First-principles data

Compound, Space group, Case, experiment, Theory, Result
ZrGeO3, "R-3, no. 148", -, -, r²SCAN, density 4.27 g/cm³; cohesive energy 6.17 eV/atom
ZrCaGe, "P4/nmm, no. 129", -, -, GGA-PBEsol, density 4.72 g/cm³; energy above competing phases 154 meV/atom; states at Fermi level 1.27 per eV per atom
AlSmCaGeO6, "Pc, no. 7", -, -, r²SCAN, density 6.15 g/cm³
CuK, "Fm-3m, no. 225", no spin, -, r²SCAN, density 2.26 g/cm³; cohesive energy 1.72 eV/atom
RuSbS, "P2_1, no. 4", -, "RuSbS (arsenopyrite type, P21/c): density = 7.76 g/cm³ (298 K, X-ray density)", r2SCAN+rVV10, density 7.68 g/cm³; energy above competing phases 41 meV/atom; cohesive energy 4.70 eV/atom
PdLu3, "Pnma, no. 62", -, -, r2SCAN+rVV10, density 10.52 g/cm³; energy above competing phases 14 meV/atom; cohesive energy 5.03 eV/atom; states at Fermi level 0.94 per eV per atom
kagome FeSn, P6/mmm, -, -, r²SCAN, density 7.90 g/cm³; energy above competing phases 72 meV/atom; cohesive energy 3.87 eV/atom; states at Fermi level 0.45 per eV per atom
ReAgCaO5, "P4/nmm, no. 129", -, -, r²SCAN, density 5.34 g/cm³; energy above competing phases 38 meV/atom; cohesive energy 5.24 eV/atom
ordered Ba0.25Sr0.75Te0.5Se0.5, "R3m, no. 160", -, -, r²SCAN, density 4.74 g/cm³; energy above competing phases 32 meV/atom; cohesive energy 4.32 eV/atom
FeY2SbO7, "Imma, no. 74", -, "FeY2SbO7 (pyrochlore, Fd-3m): density = 5.811 g/cm³ (powder, calculated from X-ray cell)", r2SCAN+U, density 5.79 g/cm³; energy above competing phases -2 meV/atom
Hf4Pb2N3, "P-3m1, no. 164", -, -, r²SCAN, density 12.72 g/cm³; cohesive energy 6.31 eV/atom; states at Fermi level 0.258 per eV per atom
TlTi6B11, "P-6m2, no. 187", -, -, r²SCAN, density 5.88 g/cm³; energy above competing phases 28 meV/atom; cohesive energy 6.46 eV/atom; states at Fermi level 0.22 per eV per atom